DFT results

| Compound | Symmetry | Theory | Bulk modulus K [GPa] |
|---|---|---|---|
| ordered Sn0.75Si0.25O2 | P2 | DFT-PBEsol | 208 |
| silver selenide | Cmce | SevenNet-0 (machine-learned potential) | 55 |